Compound  Symmetry  Method  High-frequency dielectric constant ε<sub>∞</sub> used in the polaron model
trigonal S  P3<sub>2</sub>21  perturbation theory for the dielectric response (r2SCAN)  5.50
trigonal Se  P3<sub>1</sub>21  perturbation theory for the dielectric response (r2SCAN)  10.53